Calculated properties

HSE06 on r2SCAN+rVV10 geometries predicts that HfO₂:Si,Ti (3.12 and 3.12 cat%, respectively) in the monoclinic P21/c phase (unstressed, disorder represented by a single Hf₃₀SiTiO₆₄ quasirandom cell) (remark: not checked against measurements) has a ΔE_HOMO relative to the polar Pca2_1 phase, aligned at the anions of 0.08 eV and a conduction band minimum relative to that of the polar Pca21 phase (aligned at the anions) of 0.12 eV.
HSE06 on r2SCAN+rVV10 geometries predicts that Hf₀.₅Zr₀.₅O₂, tetragonal, S.G. P42/nmc, cation sites 6.25% Ba and 6.25% W (unstressed, disorder represented by a single Hf₁₄Zr₁₄Ba₂W₂O₆₄ quasirandom cell) (remark: not checked against measurements; the tetragonal cell is distorted, and is tetragonal only on average) has a ΔE_HOMO relative to the polar Pca2_1 phase, aligned at the anions of -0.12 eV and a conduction band minimum relative to that of the polar Pca21 phase (aligned at the anions) of 0.29 eV.
HSE06 on r2SCAN+rVV10 geometries gives Y-doped antipolar orthorhombic Pbca Hf₀.₇₅Zr₀.₂₅O₂ with 12.5% Y on the cation sites and 3.12% charge-compensating O vacancies on the O sites (unstressed, disorder represented by a single Hf₂₁Zr₇Y₄O₆₂ quasirandom cell) (remark: not checked against measurements) a ΔE_HOMO relative to the polar Pca2_1 phase, aligned at the anions of -0.07 eV and a conduction band minimum relative to that of the polar Pca21 phase (aligned at the anions) of -0.06 eV.
HSE06 on r2SCAN+rVV10 geometries gives HfO₂:Sc,V (6.25 and 6.25 cat%, respectively) in the monoclinic P21/c phase (unstressed, disorder represented by a single Hf₂₈Sc₂V₂O₆₄ quasirandom cell) (remark: not checked against measurements) a ΔE_HOMO relative to the polar Pca2_1 phase, aligned at the anions of 0.06 eV and a conduction band minimum relative to that of the polar Pca21 phase (aligned at the anions) of 0.05 eV.
HSE06 on r2SCAN+rVV10 geometries gives non-polar orthorhombic (Pbcn) HfO2 with Gd on 6.25% of the cation sites and F on 3.12% of the anion sites (stress-free, one quasi-random Hf30Gd2O62F2 cell) (remark: not checked against measurements; 4f levels left out) a ΔE_HOMO relative to the polar Pca2_1 phase, aligned at the anions of -0.27 eV and a conduction band minimum relative to that of the polar Pca21 phase (aligned at the anions) of 0.14 eV.
HSE06 on r2SCAN+rVV10 geometries predicts that Ca-doped antipolar orthorhombic Pbca Hf₀.₂₅Zr₀.₇₅O₂ with 6.25% Ca on the cation sites and 3.12% charge-compensating O vacancies on the O sites (unstressed, disorder represented by a single Zr₂₃Hf₇Ca₂O₆₂ quasirandom cell) (remark: not checked against measurements) has a ΔE_HOMO relative to the polar Pca2_1 phase, aligned at the anions of -0.12 eV and a conduction band minimum relative to that of the polar Pca21 phase (aligned at the anions) of 0.01 eV.
HSE06 on r2SCAN+rVV10 geometries predicts that ZrO₂, tetragonal, S.G. P42/nmc, cation sites 9.38% Ga and 9.38% V (unstressed, disorder represented by a single Zr₂₆Ga₃V₃O₆₄ quasirandom cell) (remark: not checked against measurements; the polar phase is strongly distorted; the tetragonal cell is distorted, and is tetragonal only on average) has a ΔE_HOMO relative to the polar Pca2_1 phase, aligned at the anions of -0.04 eV and a conduction band minimum relative to that of the polar Pca21 phase (aligned at the anions) of 0.35 eV.
HSE06 on r2SCAN+rVV10 geometries predicts that Hf₀.₂₅Zr₀.₇₅O₂ in the tetragonal P42/nmc structure with Mg replacing 3.12% of the cations, charge-balanced by vacancies on 1.56% of the O sites (unstressed, disorder represented by a single Zr₂₄Hf₇MgO₆₃ quasirandom cell) (remark: not checked against measurements) has a ΔE_HOMO relative to the polar Pca2_1 phase, aligned at the anions of -0.12 eV and a conduction band minimum relative to that of the polar Pca21 phase (aligned at the anions) of 0.42 eV.
HSE06 on r2SCAN+rVV10 geometries gives monoclinic (P21/c) HfO2 with Eu on 6.25% of the cation sites and compensating vacancies on 1.56% of the O sites (stress-free, one quasi-random Hf30Eu2O63 cell) (remark: not checked against measurements; 4f levels left out) a ΔE_HOMO relative to the polar Pca2_1 phase, aligned at the anions of 0.05 eV and a conduction band minimum relative to that of the polar Pca21 phase (aligned at the anions) of 0.60 eV.
HSE06 on r2SCAN+rVV10 geometries gives non-polar orthorhombic (Pbcn) HfO2 with La on 12.5% of the cation sites and compensating vacancies on 3.12% of the O sites, with the dopants filling adjacent cation planes in turn, normal to the polar phase's b axis (Hf₂₈La₄O₆₂ supercell, cell shape and volume relaxed to zero stress) (remark: not checked against measurements) a ΔE_HOMO relative to the polar Pca2_1 phase, aligned at the anions of -0.37 eV and a conduction band minimum relative to that of the polar Pca21 phase (aligned at the anions) of 0.02 eV.
HSE06 on r2SCAN+rVV10 geometries gives tetragonal (P42/nmc) HfO2 with Ba on 6.25% of the cation sites and Nb on 12.5% of the cation sites (stress-free, one quasi-random Hf26Nb4Ba2O64 cell) (remark: not checked against measurements; the tetragonal cell is distorted, and is tetragonal only on average) a ΔE_HOMO relative to the polar Pca2_1 phase, aligned at the anions of -0.47 eV and a conduction band minimum relative to that of the polar Pca21 phase (aligned at the anions) of 0.12 eV.
HSE06 on r2SCAN+rVV10 geometries predicts that monoclinic (P21/c) HfO2 with Ba on 3.12% of the cation sites and W on 3.12% of the cation sites (stress-free, one quasi-random Hf30BaWO64 cell) (remark: not checked against measurements) has a ΔE_HOMO relative to the polar Pca2_1 phase, aligned at the anions of 0.06 eV and a conduction band minimum relative to that of the polar Pca21 phase (aligned at the anions) of -0.15 eV.
HSE06 on r2SCAN+rVV10 geometries gives antipolar orthorhombic (Pbca) Hf0.75Zr0.25O2 with Sc on 6.25% of the cation sites and compensating vacancies on 1.56% of the O sites (stress-free, one quasi-random Hf23Zr7Sc2O63 cell) (remark: not checked against measurements) a ΔE_HOMO relative to the polar Pca2_1 phase, aligned at the anions of -0.10 eV and a conduction band minimum relative to that of the polar Pca21 phase (aligned at the anions) of -0.02 eV.
HSE06 on r2SCAN+rVV10 geometries predicts that monoclinic (P21/c) ZrO2 with La on 6.25% of the cation sites and F on 3.12% of the anion sites (stress-free, one quasi-random Zr30La2O62F2 cell) (remark: not checked against measurements) has a ΔE_HOMO relative to the polar Pca2_1 phase, aligned at the anions of -0.02 eV and a conduction band minimum relative to that of the polar Pca21 phase (aligned at the anions) of -0.22 eV.
HSE06 on r2SCAN+rVV10 geometries gives antipolar o-ZrO₂ (Pbca) with 3.12% of cation sites occupied by Mg and 6.25% by Nb (unstressed, disorder represented by a single Zr₂₉Nb₂MgO₆₄ quasirandom cell) (remark: not checked against measurements) a ΔE_HOMO relative to the polar Pca2_1 phase, aligned at the anions of -0.08 eV and a conduction band minimum relative to that of the polar Pca21 phase (aligned at the anions) of -0.05 eV.
HSE06 on r2SCAN+rVV10 geometries gives tetragonal (P42/nmc) HfO2 with Na on 6.25% of the cation sites and compensating vacancies on 4.69% of the O sites (stress-free, one quasi-random Hf30Na2O61 cell) (remark: not checked against measurements; the tetragonal cell is distorted, and is tetragonal only on average) a ΔE_HOMO relative to the polar Pca2_1 phase, aligned at the anions of -0.08 eV and a conduction band minimum relative to that of the polar Pca21 phase (aligned at the anions) of 0.38 eV.